Computed values

Calculations on B2 CoAl [Pm-3m] (+0.5% biaxial strain in the (110) plane) with EAM (force field) yield a cell volume per atom of 11 Å³/atom. Calculations on ordered In0.6Ga0.4P0.6As0.4 [Imm2, #44] ((001) biaxial strain, ε = +0.5%) with DFT-PBEsol yield a cell volume per atom of 24 Å³/atom.